## AlMoV14 (space group Cmmm)
r2SCAN meta-GGA results
electrons per atom (filled shells, V 3d): 4.0
band centre from the Fermi level (filled shells, V 3d): -1.48 eV
electrons per atom (filled shells, Mo 4d): 5.5
band centre from the Fermi level (filled shells, Mo 4d): -2.27 eV
electrons per atom (filled shells, Al 3p): 2.7
band centre from the Fermi level (filled shells, Al 3p): -2.79 eV

## Ti3Mg (space group P-6m2)
r2SCAN meta-GGA results
energy of formation: 0.10 eV per atom

## Ga3Au9Ca2 (space group C222)
r2SCAN meta-GGA results
nearest neighbours (Au–Ga): 2.67 Å
nearest neighbours (Ga–Ga): 2.67 Å
nearest neighbours (Au–Au): 2.80 Å
nearest neighbours (Ca–Au): 2.99 Å

## C4H8ClN5 (space group P-1)
r2SCAN+rVV10 results
electron mass (at 18° from [011]): 1.7 m_e
electron mass (at 11° from a): 2.7 m_e
electron mass (at 4° from [01−1]): 11 m_e